Computed values

formula; space group; system; functional; remark; net magnetization [μB/atom]
IrCo2Al; -; (110) film, approx. thickness 7 Å, Ag instead of the outermost Al; DFT (LDA); -; 0.33
AgCoF4; Cmmm; (010) surface, 10.9 Å film; r²SCAN+rVV10; not the ground state; 0.67
RbEuS2; R-3m; (11-20) surface, 4.1 Å film; DFT (r2SCAN); -; 1.50
Rh2CoCu2Al5; Amm2; -; DFT (r2SCAN); -; 0.09
CaIrO4; P21/c; (010) surface, 5.1 Å film; DFT (r2SCAN); -; 0.17
quaternary Heusler TiFeCoSn; -; -; DFT-PBEsol; -; 0.25
Rh4Ni5; -; (100) film, around 8 Å thick, {110} surface in the parent cubic setting, substitutional Fe on the outermost Ni sites; DFT-PBEsol; -; 0.83
MgVN2; R-3m; -; DFT (r2SCAN); -; 0.24
Tl2MnGeCl6; R-3; -; HISS; not the ground state; 0.50
NbV3Te8; R-3m; -; r²SCAN+D3(BJ); -; 0.35
PtCoGe; -; (010) film, ~9 Å thick, indexed on the ordered crystal's axes, outermost Co replaced by Ni; hybrid DFT (HSE06); -; 0.34
ErCuGe; P6_3mc; -; rMS-RPBEl; -; 0.94
NbCrGaC; P6_3mc; (11-20) facet, thickness t = 7.5 Å; hybrid DFT (HSE06); -; 0.60
TiCrAs; P-62m; (10-10) facet, thickness t = 5.7 Å; DFT-PBEsol; -; 0.50
Pt5Ni; -; (010) film, approx. thickness 12 Å, Pd instead of the outermost Pt; DFT (r2SCAN); doubtful; 0.41
Ru7Co; P-6m2; (11-20) facet, thickness t = 5.4 Å; DFT-PBEsol; -; 0.23
CaMnAsH; P4/nmm; (100) facet, thickness t = 5.7 Å; mBEEF; -; 0.70
Co4Pt5Cu; P4/mmm; -; hybrid DFT (HSE06); -; 1.02
Fe2PtPdSiGe; P4mm; -; DFT-PBEsol; -; 0.60
Fe3Pt2Pd; P4/mmm; (110) facet, thickness t = 7.6 Å; PBEsol+SOC; -; 1.66
IrIn2BiO8; Cmmm; (010) facet, thickness t = 6.9 Å; optB88-vdW; not the ground state; 0.14
CeTiGe; P4/nmm; (100) surface, 10.0 Å film; DFT (LDA); -; 0.00
SrCoZnP; P4/nmm; (101) facet, thickness t = 3.5 Å; DFT (r2SCAN); -; 0.16
potassium nickel trichloride; C2/m; -; DFT (r2SCAN); -; 0.40
Sc2Co3Al; -; (10-10) film, about 9 Å thick (on the ordered crystal's own axes), with Ni for the outermost Co; hybrid DFT (HSE06); -; 0.53
Pt5Ni4; -; (001) film, around 8 Å thick, {210} surface in the parent cubic setting, substitutional Cu on the outermost Ni sites; hybrid DFT (HSE06); -; 0.43
karelianite (vanadium sesquioxide); -; -; PBEsol+SOC; -; 0.48
FeRh2Al3; P4/mmm; (101) facet, thickness t = 8.3 Å; DFT (LDA); -; 0.15
MnFe2Ga; Fm-3m; -; DFT-PBEsol; not the ground state; 0.51
Mn3PtS8; R-3m; sheet, 2 layers; HISS; -; 0.75
Fe2Pd8Al; C2/m; -; DFT-PBEsol; -; 0.71
CoPt2Ni; Pmm2; (110) facet, thickness t = 8.6 Å; HSEsol; doubtful: the cells may be in different spin or electronic states, so their differences needn't come from the stated change; 1.02